FeIn4SbO10 (space group No. 6); r2SCAN+U; computed band gap Eg 1.19 eV
CaSc2Rh3 (space group P4/mmm); r2SCAN; crystallographic density Dx 6.92 g/cm³; energy above the convex hull of competing phases 3 meV atom⁻¹; cohesive energy per atom 5.26 eV/atom; D(EF) 0.32 per eV per atom
BaCrMoTe4 (space group No. 51); r2SCAN (remark: the magnetic order is undecided); largest atomic magnetic moment 3.33 Bohr magnetons; saturation magnetisation μ_0M_s 0.29 T; ferromagnetic stabilization energy relative to the lowest competing magnetic order 0.0 meV per magnetic atom
Y4Mn3Al5 (space group P-6m2), (20-21) surface; r2SCAN; surface energy γ 1.40 J/m2
NiCu2 (space group No. 71); r2SCAN; G-modulus 70 GPa; tensile modulus 186 GPa
Ca2Bi2(PO4)3Cl (space group P1); HSE06; computed direct gap Eg^dir 3.96 eV
MgHfMn2 (space group No. 143); r2SCAN; magnetic moment per atom 0.00 μ_B/atom
Sb2SiTe5 (space group I4/mmm); r2SCAN+rVV10; formation energy 0.14 eV/atom